Calculated properties

| Formula | Space group | Case | Functional | Remark | Rigid ΔW<sub>sep</sub> per Bi atom (doped minus pure crystal) [eV] | Maximum traction under rigid separation (estimated at the r2SCAN peak-traction opening) [GPa] | Relative change in cohesive strength vs. the pure crystal (estimated at the r2SCAN peak-stress separation) [%] |
|---|---|---|---|---|---|---|---|
| Rh | Fm-3m | cleavage through a sheet of Bi on Rh sites in the (111) plane, 4.0 Bi per nm² or 1 per 4 primitive cells of the plane, neutral cell, cut between atomic planes 2.19 Å apart | PBEsol on rescaled r²SCAN geometries | not checked against measurements | -1.84 | 28.5 | -24.7 |